[DFT-r2SCAN] monoclinic hafnia [P2_1/c], magnesium at the hafnium position adjacent to sulfur at the oxygen position, charge +2, at a 3-fold site of O, C1 symmetry, local vibrational mode: the 2nd highest of 2, mainly a stretch of O-S (remark: its lab check passed, but had no case like this; may lie within the host's longitudinal optical band): harmonic frequency ω = 835 cm-1, harmonic frequency with ³⁴S substituted for the defect's ³²S = 829 cm-1
[optB88-vdW//rev-vdW-DF2] Al(CH3)3 adsorbed on Al-terminated Al3Ti(110) precovered with 15.0 F per nm², 1.4 nm² cell (remark: the same calculation in rev-vdW-DF2 missed its lab check on clean surfaces; the surface itself rearranges; the layer has a lower arrangement that the search missed; may include a further rebuilding of the surface): surface binding energy of the adsorbate, E_b (negative if bound) = -0.87 eV
[r2SCAN on HSE06 geometries] α-Al2O3 [R-3c], Ca on Al's site next to N on O's site, charge -1, spin 1/2, about C1 symmetry, nucleus: N with 3 Al at 1.86 to 1.96 Å and 1 Ca at 2.31 Å, part of the defect and with the most spin: ¹⁴N quadrupole coupling constant e²qQ/h = 6.01 MHz, Voronoi atomic spin population ρ = 0.841 electrons
[DFT-r2SCAN] vacancy on the Si site with added H near the Si3N4/Si(001) interface, 3.8 Å into the Si from interface 1 (remark: one site in one model; shallow levels aren't counted; the passivant doesn't stay bonded at the defect; includes a wider rearrangement of the stack; a broken-symmetry spin state): stable charge state at the Si VBM = 1 e, stable charge state at the Si CBM = -1 e
[transition-state theory on RPBE with r2SCAN+rVV10's prefactor] isolated Mg adatom on Al(110) (remark: the same calculation in r2SCAN+rVV10 missed its lab check on barriers): adatom hop rate per path along the second-easiest diffusion direction at 25 °C = 230 s⁻¹, adatom hop rate per path along the second-easiest diffusion direction at 100 °C = 28000 s⁻¹, adatom hop rate per path along the second-easiest diffusion direction at 250 °C = 6.5e+06 s⁻¹, adatom hop rate per path along the second-easiest diffusion direction at 400 °C = 1.3e+08 s⁻¹
[PBEsol on HSE06 geometries] germanium, substitutional tungsten, at the measured lattice, charge -1, spin 1/2, about D2d symmetry, nucleus: Ge with 4 Ge at 2.44 to 2.46 Å, 4.01 Å from the atom with the most spin, mean of 8 alike: Voronoi atomic spin population ρ = 0.004 electrons
[RPBE//rev-vdW-DF2] Co(N,N,N',N'-tetramethylethylenediamine)Cl2* + SiI3* → Co(N,N,N',N'-tetramethylethylenediamine)Cl* + SiClI3* on Co/Si-terminated CoSi2(110), tmeda: tetramethylethylenediamine (remark: this method puts whole depositions too far uphill): reaction energy with each species adsorbed separately = 0.11 eV
[DFT-r2SCAN] osmium monosilicide [Pm-3m], isolated [100] nanowire with a diameter of 1.15 nm, made, 24 atoms per repeat, as Os12Si12, 300 K, current along the wire (remark: not checked against measurements; magnetic here, unlike the bulk, perhaps spuriously; another spin state competes; another spin state is nearly tied, and may conduct very differently): ballistic conductance = 10.9 G₀, area-normalized ballistic conductance = 0.814 ×10¹⁵ S/m², ballistic conductance per area normalized to the bulk value = 1.88, conductivity ratio σ/σ_bulk assuming equal, constant relaxation times = 0.945, majority-spin ballistic conductance fraction G_maj/(G_maj + G_min) = 47 %
[DD-r2SCAN] cubic scandia [Ia-3], magnesium at the scandium position, on the Sc site with 6 O neighbours at a mean 2.12 Å, net spin 1 μB at charge 0 and 0 μB at charge -1, in a metastable form at charge -1 (remark: the same atoms are lower as another defect; such values missed their lab check): effective harmonic phonon energy of the q = 0 potential energy curve in the 0/-1 configuration coordinate diagram = 42 meV, reorganization energy in charge state -1, from the optimized geometry of charge state 0 = 1.47 eV, S (q = -1, from the q = 0 geometry) = 29, effective harmonic phonon energy of the q = -1 potential energy curve in the 0/-1 configuration coordinate diagram = 47 meV, PL FWHM (0 K, electron capture, initial charge 0) = 0.65 eV
[PBEsol at r2SCAN's lattice] monoclinic zirconium dioxide [P2_1/c], scandium at the zirconium position adjacent to silicon at the zirconium position, charge -1, C1 symmetry, local vibrational mode: the 2nd highest of 3 (remark: its lab check passed, but had no case like this): harmonic frequency ω = 840 cm-1
[LAK on r2SCAN geometries] amorphous In-Ga-Zn oxide (In:Ga:Zn = 2:1:2), Zn atom (bonded to 4 O; 3.63 Å from the defect) at an O vacancy (charge +2; the missing O was bonded to 1 In, 1 Ga and 1 Zn; nearest metals Ga at 1.9 Å, Zn at 2.0 Å, In at 2.6 Å, Ga at 3.3 Å and Ga at 3.3 Å) (remark: such values missed their lab check; a learned potential made the glass; includes a lasting rearrangement of the glass): ⁶⁷Zn quadrupole coupling constant (C_Q) = 25.2 MHz
[binary-encounter-Bethe (BEB) theory on G0W0 levels//ωB97X-D3(BJ)] gaseous GeMe3(OAc), name: (acetato)trimethylgermane (remark: not checked against measurements): total electron-impact ionization cross section at 100 eV = 20.4 Å², total electron-impact ionization cross section at 200 eV = 16.3 Å², total electron-impact ionization cross section at 500 eV = 9.65 Å², total electron-impact ionization cross section at 1000 eV = 5.86 Å²